DFT results

[DFT-r2SCAN] orthorhombic CsCNS (Pnma), (100) slab, 4.0 Å film: ionization potential = 6.07 eV
[PET-OMat-S (machine-learned potential)] orthorhombic Ti2NbMoSi8 (C222): arithmetic mean of the Voigt and Reuss shear moduli = 120.4 GPa, Young's modulus (Voigt–Reuss–Hill average) = 290.6 GPa, highest phonon frequency at q = 0 for the cell used in the calculation = 429.8 cm^-1, mixing energy relative to TiMoSi4 and TiNbSi4 in the F222 structure = -2.425 meV per atom